Simulation summary

intermetallic Pt4Ni3Sn (No. 139) (FM) was studied in PBEsol, where its elastic constant C12 equals 186.3 GPa, its elastic constant C13 equals 200.8 GPa, its elastic constant C33 equals 288.2 GPa, its elastic constant C44 equals 95.89 GPa, its Poisson's ratio (Hill average) equals 0.351 and its longitudinal speed of sound in a polycrystal equals 4.576 km/s.
ordered AlP0.2As0.6Sb0.2 (No. 5) (C2 chemical order, 50% hetero-pairs) was studied in MACE-MPA-0 (machine-learned potential), where its shear modulus (Hill average) equals 34.23 GPa, its Young's modulus (Hill average) equals 89.46 GPa, its highest zone-centre vibration of the computed cell equals 387.3 cm⁻¹, its energy relative to the Imm2 order with 20% unlike pairs equals 1.032 meV/atom, its Poisson's ratio (Hill average) equals 0.307 and its Vickers hardness (empirical estimate) equals 5.169 GPa.
Hg3S2Se (No. 186) was studied in PBEsol, where its calculated band gap equals 0.00 eV.
GaAl4N2P3 (No. 119) was studied in rev-vdW-DF2 (remark: doubtful: it includes the strain energy of another functional's geometry), where its formation energy equals -0.71 eV/atom.
Within r2SCAN, intermetallic W5TiNi2 (No. 115) is found to have a density of states within about 0.2 eV of the Fermi level of 1.124 states/eV per atom.
Within rev-vdW-DF2, V2TeSe6 (No. 162) is found to have a density of states within about 0.2 eV of the Fermi level of 1.000 states/eV per atom, a spin polarisation near the Fermi level of 92.92 % and a largest spin moment on one atom of 1.300 μB.
PbGe3Se2Te2 (No. 42) was studied in PBEsol, where its formation energy equals -0.16 eV/atom.
NbOBrI2 (C2/m) (-0.5% biaxial strain in the (010) plane) was studied in r²SCAN+D3(BJ), where its hole mass (harmonic mean over directions) equals 1.092 m_e, its energy relative to the unstrained cell equals 0.265 meV/atom and its mean in-plane stress, positive in tension equals -0.190 GPa.
Within r2SCAN, Cu2HgPbSe2Te2 (C2) (-3% uniaxial strain along [001]) is found to have a lattice constant a of 13.64 Å, a lattice constant b of 6.174 Å, a lattice constant c of 5.914 Å, a density of 7.005 g/cm³, a mean distance to the nearest neighbour of 2.531 Å and a shortest distance from Te to its first shell of neighbours of 2.579 Å.
C10H4F2O2Te (No. 62) was studied in HSE06+D3, where its calculated smallest direct gap equals 3.730 eV and its hole mass (harmonic mean over directions) equals 4.184 m_e.
intermetallic HfFeRhIn (No. 216) (using the HfFeRhAl cell parameters) was studied in HSE06, where its net magnetic moment equals 0.00 μB/atom.
Within OFR2, MoAu3 (Pmmn) is found to have a density of states within about 0.2 eV of the Fermi level of 0.899 states/eV per atom, a spin polarisation near the Fermi level of 56.43 % and a largest spin moment on one atom of 0.867 μB.